First-principles data

[r2SCAN+rVV10] MnAg2SiSe4 (space group Pmn2_1, no. 31): vibrational free energy at 50 K = 27 meV atom⁻¹, vibrational free energy at 100 K = 21 meV atom⁻¹, vibrational free energy at 200 K = -5 meV atom⁻¹, vibrational free energy at 298 K = -41 meV atom⁻¹, vibrational free energy at 600 K = -196 meV atom⁻¹, vibrational free energy at 1000 K = -460 meV atom⁻¹
[DFT-r2SCAN] SrAsO3 (space group P1): vibrational free energy at 50 K = 62 meV atom⁻¹, vibrational free energy at 100 K = 59 meV atom⁻¹, vibrational free energy at 200 K = 45 meV atom⁻¹, vibrational free energy at 298 K = 23 meV atom⁻¹, vibrational free energy at 600 K = -81 meV atom⁻¹, vibrational free energy at 1000 K = -273 meV atom⁻¹
[DFT-r2SCAN] ordered CdGeAs0.5P1.5 (space group C2, no. 5): vibrational free energy at 50 K = 37 meV atom⁻¹, vibrational free energy at 100 K = 33 meV atom⁻¹, vibrational free energy at 200 K = 15 meV atom⁻¹, vibrational free energy at 298 K = -13 meV atom⁻¹, vibrational free energy at 600 K = -140 meV atom⁻¹, vibrational free energy at 1000 K = -368 meV atom⁻¹
[DFT-r2SCAN] AgAlO2 (space group P63/mmc): vibrational free energy at 50 K = 73 meV atom⁻¹, vibrational free energy at 100 K = 71 meV atom⁻¹, vibrational free energy at 200 K = 63 meV atom⁻¹, vibrational free energy at 298 K = 48 meV atom⁻¹, vibrational free energy at 600 K = -31 meV atom⁻¹, vibrational free energy at 1000 K = -192 meV atom⁻¹